First-principles data

1. monoclinic Nd1 P5 (space group P2_1/m): r²SCAN hole mass (at 14° from a) 0.41 m_e, hole mass (along b) 0.72 m_e, hole mass (at 14° from the normal to the ab plane) 2.4 m_e
2. orthorhombic Ir1 Mg1 Pd1 Zn1 (space group Pmmm): r²SCAN computed band gap with spin-orbit coupling 0.00 eV
3. tetragonal Np3 Rb4 S10 (space group I4/mmm): r2SCAN+rVV10 mean Bader charge (Rb) 0.84 e, mean Bader charge (Np) 2.00 e, mean Bader charge (S) -0.94 e
4. ZnInGaTe2S2 (space group P1): r2SCAN+rVV10 shear modulus 21.0 GPa, Young's modulus 53.6 GPa, Poisson ratio 0.27, density 4.98 g/cm³, hydrostatic bulk modulus 38.3 GPa, universal anisotropy index 1.5
5. tetragonal Ca1 Fe1 O10 Si4 (space group P4/ncc): r2SCAN+U computed band gap 3.7 eV
6. monoclinic Cu4 Hf2 Ni3 (space group C2/m): r²SCAN permittivity at 633 nm (ε1) -7.3, permittivity at 633 nm (ε2) 20
7. tetragonal Br2 Cl4 K2 Np1 (space group I4/mmm): r2SCAN+U band centre from the valence band top (filled shells, Br 4p) -1.21 eV, electrons per atom (filled shells, Cl 3p) 5.4, band centre from the valence band top (filled shells, Cl 3p) -1.71 eV
8. tetragonal F6 Li1 Mg1 Sc1 (space group P4_2nm): r²SCAN energy above hull 7 meV/atom, cohesive energy 5.27 eV/atom, density 3.09 g/cm³